- ThSiO4, (110) film, about 13 Å thick, with S for the outermost O: PBEsol IP 5.95 eV
- C1 Cs1 N1 S1 (#62), (100) slab, 11.9 Å film: PBEsol IP 5.59 eV
- Pb6SnGeI16, sheet: PBE IP 6.07 eV
- Al2 As1 P1 (#31), (110) slab, 10.2 Å film: PBEsol IP 5.52 eV
- Mg1 O1, (001) slab, 10.5 Å film: r2SCAN IP 5.45 eV [observed: Mg1 O1 (Fm-3m): ionisation energy = 6.7 eV (MIES)]
- As1 Ta1 (#109), (100) slab, 3.5 Å film: PBEsol IP 4.98 eV
- orthorhombic tridymite (SiO2) (#20), (110) slab, 13.2 Å film: PBE IP 6.53 eV [observed: SiO2 (amorphous): ionisation energy = 9.4 eV]
- Al1 As1 Ga1 Sb1 (#160), (11-20) slab, 4.2 Å film: HSE06@PBE IP 5.54 eV